DFT results

1. PtCl2(CO)2(ad) + SiCl3(ad) → PtCl(CO)2(ad) + SiCl4(ad) on PtSi(011) (Si termination, b < a < c): harmonic transition-state theory on optB88-vdW//rev-vdW-DF2 (remark: the same calculation in rev-vdW-DF2 missed its lab check on barriers; a bond is so stretched that an adsorbate may be little more than its pieces; further bonds break past the saddle) common logarithm of the rate constant of the back reaction in s⁻¹ per site, at 300 °C and unit coverages 9.7